Computed values

- Cu3W (Pmmn, #59), lattice fixed to that of TiCu3: DFT-PBEsol reflectance at 589 nm 55.12 %, refractive index at 589 nm 3.762, extinction coefficient at 589 nm 3.295, refractive index at 193 nm 1.361, extinction coefficient at 193 nm 1.845
- TaFeGa5 (P4/mmm): DFT-PBEsol reflectance at 589 nm 52.99 %, refractive index at 589 nm 3.292, extinction coefficient at 589 nm 3.097, refractive index at 193 nm 1.267, extinction coefficient at 193 nm 3.105
- As2SSe2 (C2/m), at 0.5 GPa: rev-vdW-DF2 reflectance at 589 nm 55.29 %, refractive index at 589 nm 5.300, extinction coefficient at 589 nm 2.779, refractive index at 193 nm 0.917, extinction coefficient at 193 nm 1.770; vs experiment: As2SSe2 (amorphous) at ambient pressure: refractive index 2.7 (at 1550 nm)
- KAlSe2 (I4/mcm), -2.4% biaxial strain in the (001) plane: HSE06+BSE reflectance at 589 nm 17.92 %, refractive index at 589 nm 2.468